Computed values

[r²SCAN+U] monoclinic SrV(AsO₄)₂ [C2/m] (remark: has imaginary modes): most negative vibrational frequency of the lattice = -54 cm⁻¹, maximum phonon frequency = 941 cm⁻¹, maximum longitudinal phonon frequency at the Gamma point = 930 cm⁻¹
[r²SCAN+U and HSE06] monoclinic K₃Co₂F₇ [C2] (remark: signs depend on the cell's orientation): piezoelectric stress constant (e34) = 0.02 C/m2, piezoelectric stress constant (e36) = -0.01 C/m2
[r²SCAN] trigonal CaCu₂S₂ [P3̄m1]: high-frequency relative permittivity = 7.41, ionic dielectric constant = 5.12, real part of the refractive index = 2.72, optical birefringence = 0.044, normal-incidence reflectance below the band gap = 0.214, electronic contribution to the polarizability = 13.9 Å³ per formula unit
[r²SCAN with spin–orbit coupling] tetragonal Ba₃TiS₅ [I4/mcm]: Sa (undoped, 900 K) = 406 uV/K, undoped c-axis Seebeck coefficient at 900 K = 579 uV/K
[r²SCAN with spin–orbit coupling] tetragonal ErB₂C₂ [P4/mbm] (remark: The undoped crystal's own electrons and holes change the coefficient by 10 μV/K or more up to 10²¹ per cm³ at 300 K, up to 10²¹ at 600 K and up to 10²¹ at 900 K, and the second set's often at heavier doping and lower temperature too. Those values, of which some even have their sign reversed, hang on the overlap, and on giving electrons and holes the same relaxation time. r2SCAN can close a real gap. In the DFT code and without spin-orbit coupling, HSE06 gives these bands no gap): ratio of a-axis electrical conductivity to relaxation time at 300 K without doping = 580 ×10¹⁸ per Ω m s, ratio of a-axis electrical conductivity to relaxation time at 600 K without doping = 580 ×10¹⁸ per Ω m s, ratio of a-axis electrical conductivity to relaxation time at 900 K without doping = 570 ×10¹⁸ per Ω m s, intrinsic c-axis conductivity per unit relaxation time (σc/τ) at T = 300 K = 570 ×10¹⁸ per Ω m s, intrinsic c-axis conductivity per unit relaxation time (σc/τ) at T = 600 K = 560 ×10¹⁸ per Ω m s, intrinsic c-axis conductivity per unit relaxation time (σc/τ) at T = 900 K = 560 ×10¹⁸ per Ω m s
[r²SCAN] Ba2Sn3O8 [C2/m]: pressure shift rate of the highest-frequency vibrational mode = 6.0 cm-1/GPa, Gruneisen parameter of the highest phonon mode = 1.01, lowest mode gamma of vibrations at 50 cm-1 or higher = -0.4, bulk modulus B = 104 GPa
[r²SCAN] Li3NbO4 [I-43m]: high-frequency relative permittivity = 3.70, ionic dielectric constant = 13.6, real part of the refractive index = 1.92, optical birefringence = 0.000, normal-incidence reflectance below the band gap = 0.100, electronic contribution to the polarizability = 8.36 Å³ per formula unit
[r²SCAN with spin–orbit coupling] cubic pyrochlore calcium pyroniobate, hole transport: Seebeck coefficient (1e+18 cm⁻³ doping, 600 K) = 780 uV/K, Seebeck coefficient (1e+19 cm⁻³ doping, 600 K) = 582 uV/K, Seebeck coefficient (1e+20 cm⁻³ doping, 600 K) = 384 uV/K, Seebeck coefficient (1e+21 cm⁻³ doping, 600 K) = 192 uV/K
[r²SCAN] MgBeO2 [Pna21]: Fröhlich coupling constant α for electrons = 1.60, electron-polaron binding energy Eb = 167 meV, electron polaron effective mass = 0.59 m0, dimensionless Fröhlich hole–phonon coupling constant = 3.32, h⁺ polaron binding energy = 359 meV, averaged LO-phonon energy ELO = 102 meV
[PBEsol on HSE06 bands] 2H delafossite copper aluminum dioxide, hole transport: m*_DOS (all valleys, 300 K) = 22 m0, effective DOS at 300 K = 260 ×10¹⁹ per cm³, modeled Seebeck coefficient at a carrier concentration of 1 × 10¹⁸ cm⁻³ and 300 K = 820 uV/K, modelled peak thermoelectric power factor at 300 K = 70 μW/(cm K²), high-frequency relative permittivity = 4.70, static relative permittivity = 8.5
[r²SCAN+rVV10] orthorhombic SrY₂Se₄ [Cmcm]: strontium phonon band centre = 105 cm⁻¹, yttrium phonon band centre = 143 cm⁻¹, selenium phonon band centre = 133 cm⁻¹
[r²SCAN] BaSrO2 [R-3m], at 300 K: lattice contribution to the thermal conductivity along a within one grain of size 100 nm = 3.1 W/(m K), phonon thermal conductivity in the b direction inside one 100 nm grain = 3.1 W/(m K), κL along c in a single 100 nm grain = 2.8 W/(m K)
[r²SCAN] BiInO3 [Pnma]: constant-volume specific heat capacity at 298 K = 0.283 J g⁻¹ K⁻¹
[r²SCAN+rVV10] trigonal Ca₃Te₂S [P3̄m1]: 1D u_rms(Ca) at 0 K = 0.053 Å, 1D u_rms(Te) at 0 K = 0.039 Å, 1D u_rms(S) at 0 K = 0.055 Å
[r²SCAN+rVV10 and r²SCAN] tetragonal In₂AsP [I4̄2d]: wavenumber of the most intense infrared band = 299 cm⁻¹, highest infrared intensity among the vibrational modes = 416 km/mol, summed IR intensity ΣI_IR = 1295 km/mol, ωLO,max = 334 cm⁻¹
[r²SCAN] triclinic Ag₂InAsS₄ [P1]: position of the strongest Raman peak = 289 cm⁻¹, area percentage of the strongest Raman peak = 19, scattering efficiency per unit path length and solid angle of the strongest Raman peak = 11000 ×10⁻⁹ per cm per sr, total Raman scattering efficiency = 57000 ×10⁻⁹ per cm per sr, average ion-clamped dielectric constant = 9.54